First-principles data

ordered Hg0.5Zn0.5S in Pmn2_1, (110)-oriented surface, d_slab = 10.6 Å | MS1 | electron affinity χ 4.80 eV
At1 La1 O1 in P4/nmm, nanosheet, 2 layers thick | r²SCAN+D3(BJ) | electron affinity χ 2.72 eV